amorphous (Bi2O3)0.389(ZrO2)0.375(ZnO)0.236 / r2SCAN (remark: a learned potential made the glass) / static dielectric constant: 25.849
amorphous Bi53Ba31Hf16 oxide / r2SCAN (remark: a learned potential made the glass) / static dielectric constant: 18.178
amorphous Sb–Se (20 at.% Sb and 80 at.% Se) / r2SCAN / static dielectric constant: 14.319
amorphous Ge6Te83Se11 / r2SCAN / static dielectric constant: 27.639
amorphous As$_{0.17}$Te$_{0.3}$Se$_{0.53}$ / r2SCAN / static dielectric constant: 15.372
amorphous Bi$_{0.4}$Nb$_{0.19}$Te$_{0.41}$O$_{1.895}$ / r2SCAN (remark: a learned potential made the glass) / static dielectric constant: 26.482
amorphous Ge$_{0.06}$Te$_{0.6}$Se$_{0.34}$ / r2SCAN / static dielectric constant: 20.788
amorphous Sb$_{0.22}$Se$_{0.78}$ / r2SCAN / static dielectric constant: 14.030
amorphous In$_{0.19}$Te$_{0.81}$ / r2SCAN / static dielectric constant: 29.492
amorphous As$_{0.19}$Te$_{0.34}$Se$_{0.47}$ / r2SCAN / static dielectric constant: 13.280
amorphous Bi$_{0.58}$Hf$_{0.24}$Ta$_{0.18}$O$_{1.8}$ / r2SCAN (remark: a learned potential made the glass) / static dielectric constant: 28.820
amorphous Bi$_{0.39}$Zr$_{0.24}$Ba$_{0.1}$Te$_{0.27}$O$_{1.705}$ / r2SCAN (remark: a learned potential made the glass) / static dielectric constant: 19.376
amorphous Ge$_{0.06}$Te$_{0.38}$Se$_{0.56}$ / r2SCAN / static dielectric constant: 15.985
amorphous As$_{0.07}$Sb$_{0.09}$Se$_{0.84}$ / r2SCAN / static dielectric constant: 10.547
amorphous Ga$_{0.13}$Se$_{0.87}$ / r2SCAN / static dielectric constant: 11.309
amorphous Ga26S74 / r2SCAN / static dielectric constant: 7.563